First-principles data

Crystal	Symmetry	Case	Theory	Remark	Result
ZnInGaO4	R3m	Re atom occupying a Ga lattice site, in the growth that favours it most, with chemical potentials relative to the elements of 0 eV for Re and -1.71 eV for Ga	r2SCAN with HSE06 band edges	an unsure finite-size correction; not checked against measurements	ΔEf(q = +4) with the Fermi energy at the VBM -4.43 eV; ΔEf(q = +3) with the Fermi energy at the VBM -3.79 eV
alpha-GeTe	-	Pd in an interstitial position, in the growth that favours it most, with chemical potentials relative to the elements of -0.95 eV for Pd	r2SCAN+rVV10 with HSE06 band edges	a lower state may be missing; the defect may not keep this charge in a larger cell; not checked against measurements	ΔEf(q = +1) with the Fermi energy at the VBM 1.55 eV